Computed values

At the HSE06 level, a hydrogen substitutional on arsenic in cubic boron arsenide (uncharged defect, hydrogen relaxed away from the ideal site) (remark: from a small supercell, whose images affect the defect strongly) shows a d(H–B) for the nearest B atom among the neighbours of H and of its original site of 1.18 Å, a stretching constant k(H–B) for the nearest B among atoms neighboring H or its starting site of 23.3 eV/Å², a length of each of the 3 shortest H–As contacts, counting neighbors of H and of its unrelaxed position of 2.64 Å, a longitudinal force constant between H and each of the 3 nearest As atoms neighboring it or its starting site of 1.1 eV/Å², a length of each of the 2nd through 4th shortest H–B contacts, counting neighbors of H and of its unrelaxed position of 2.69 Å and a stretching constant k(H–B) for the 2nd–4th nearest B among atoms neighboring H or its starting site of 0.4 eV/Å².